| Crystal | Case | Theory | Remark | Segregation energy at the most stable site, relative to the most stable site in bulk Ir (negative = bound) [eV] |
|---|---|---|---|---|
| Mg at the Σ11 STGB (boundary plane (113), tilt axis [1-10]) in fcc Ir | with 1.17 solute atoms per square nanometre | DFT (r2SCAN) | this method missed its lab check | -0.21 |